Simulation summary

| Formula | Space group | System | Functional | Remark | Result |
|---|---|---|---|---|---|
| indium telluride (In2Te5) | C2/m | two-dimensional structure, number of layers: 2 | rVV10 | - | valence band maximum below the vacuum level 5.1 eV |
| cesium thallium chloride (CsTlCl2) | R3m | Cd at the Tl position, Cd doping level: 25% | PBEsol | - | unit-cell edge length a 4.606 Å; c-axis length 23.44 Å; average distance from the dopant site to its 6 nearest neighbors 3.228 Å; relative variation of the volume per atom 0.416 % |
| Au-Cu-Zn compound Au4Cu5Zn | - | slab cut parallel to the (100) plane, thickness ≈ 13 Å, indices referred to the ordered cell, Hg substituted for the outermost Au | r2SCAN | doubtful | density of states within about 0.2 eV of the Fermi energy 0.252 states/eV per atom |
| nickel titanium oxide (NiTi2O5) | Cmcm | - | HSE06 | - | largest on-site spin moment 1.732 μ_B |
| V2W3N5 | Cm | neutral O interstitial, 30-atom cell, from the pure elements | r2SCAN | doubtful | E_f 4.9 eV |
| sodium ruthenium fluoride (Na2RuF6) | P-31m | neutral vacant Na site, relative to the pure elements, supercell of 27 atoms | SevenNet-0 (machine-learned potential) | - | E_f 3.5 eV |
| LaPtGeSi | P21/m | (110) surface, 9.0 Å film | r2SCAN+D3(BJ)-ATM+SOC | doubtful: it includes the strain energy of another functional's geometry | surface formation energy 1.5 J m⁻² |
| Ti-Ta-W compound TiTa6W | Pm-3 | Mn at the Ti position, 1 of 4 replaced | PET-OMat-S (machine-learned potential) | - | substitution energy 0.0 eV |
| Ta-Ni-Ga compound TaNiGa | P31m | Ge at the Ga position, 1 of 9 replaced | HSE06 | - | substitution energy 0.2 eV |
| AgAlS2 | Pna21 | (010) surface, 3.9 Å film | HSE06 | - | surface formation energy 0.4 J m⁻² |
| La-Pd-In compound La2PdIn2 | C2/m | (010) facet, d_slab = 6.0 Å | rev-vdW-DF2 | - | surface formation energy 1.0 J m⁻² |
| cesium zinc silicide (Cs2ZnSi) | Cmcm | neutral vacant Cs site, 32-atom host supercell | r2SCAN | doubtful: the moment doesn't fit the electron count, so bands are partly filled on this k-mesh | net spin magnetisation per cell 0.780 μ_B; largest on-site spin moment 0.070 μ_B |
| V3Au2 | I4/mmm | - | r2SCAN | - | volume 15 Å³ per atom |
| rubidium sodium rhodium fluoride (Rb2NaRhF6) | Fm-3m | (110) facet, d_slab = 9.0 Å | N12 | - | valence band maximum below the vacuum level 5.0 eV |
| Ni3Ga2Al | P4/mmm | (110) surface, 4.0 Å film | r2SCAN+rVV10 | - | work function Φ 4.9 eV |
| Ga4Li4S4TeSe3 | P1 | - | PET-OMat-S (machine-learned potential) | - | v_t (polycrystal) 2.343 km s⁻¹; Debye temperature from elastic constants 273.4 K |
| lanthanum cobalt carbide (LaCoC2) | Cc | (010) facet, d_slab = 5.4 Å | r2SCAN+rVV10 | - | CBM depth below vacuum 2.7 eV |
| nickel telluride (NiTe) | R3m | (11-20) facet, d_slab = 15.5 Å | optB88-vdW | - | density of states within about 0.2 eV of the Fermi energy 0.589 states/eV per atom |
| scandium vanadium oxide (ScVO4) | P2/c | (010) facet, d_slab = 15.6 Å | r2SCAN | - | CBM depth below vacuum 5.5 eV |
| Mg-In compound MgIn2 | C2/c | (001) facet, d_slab = 20.6 Å | HSE06 | - | work function Φ 3.9 eV |
| Ca-La-Zn compound CaLa2Zn | P4mm | (110) facet, d_slab = 10.3 Å | r2SCAN+SOC | - | density of states within about 0.2 eV of the Fermi energy 1.105 states/eV per atom |
| cadmium aluminum telluride (CdAl2Te4) | P-42m | neutral Al on the Cd site, 28-atom host supercell | PBEsol | - | calculated widest band gap in the vicinity of the Fermi level 1.363 eV; calculated E_gap (HOMO-LUMO) 0.000 eV |
| Ag-Al compound Ag3Al7 | C2/m | (110) facet, d_slab = 5.8 Å | HSEsol | doubtful | density of states within about 0.2 eV of the Fermi energy 0.250 states/eV per atom |
| magnesium indium tin oxide (MgIn2SnO6) | R3 | neutral Mg on the Sn site, 40-atom host supercell | SCAN | - | net spin magnetisation per cell 2 μ_B; largest on-site spin moment 0.266 μ_B |
| Nb9Ni2Pt16 | C2/m | middle pair | AM05 | - | density of states within about 0.4 eV of the Fermi energy 0.596 states/eV per atom |
| barium magnesium silicide (BaMg2Si2) | I4/mmm | (100) facet, d_slab = 11.5 Å | r2SCAN | - | mean NN distance 2.742 Å; vertical distance between the film's topmost and bottommost nuclei 9.358 Å; minimum atomic pair distance r_min 2.384 Å |
| Zr-Au-Ga compound ZrAuGa2 | P4/mmm | neutral vacant Au site, relative to the pure elements, supercell of 32 atoms | r2SCAN | - | E_f 1.4 eV |
| Hf-Rh-Cu compound Hf5Rh4Cu | P4/mmm | (110) facet, d_slab = 4.6 Å | HSE06 | - | calculated VBM–CBM gap 0.0 eV |
| zirconium molybdenum oxide (Zr9Mo4O3) | P6_3/mmc | Ta at the Zr position (14-fold site), 1 of 18 replaced | PBEsol+U | - | density of states within about 0.4 eV of the Fermi energy 0.690 states/eV per atom |
| iridium platinum silicide (IrPtSi) | F-43m | (110) facet, d_slab = 11.9 Å | vdW-DF | doubtful: it includes the strain energy of another functional's geometry | surface formation energy 1.8 J m⁻² |
| Ca3InGa | Cmcm | - | vdW-DF-cx | doubtful: it includes the strain energy of another functional's geometry | formation enthalpy -0.4 eV atom⁻¹ |
| Y10CdAg | I4/mmm | - | HSE06 | - | formation enthalpy -0.1 eV atom⁻¹ |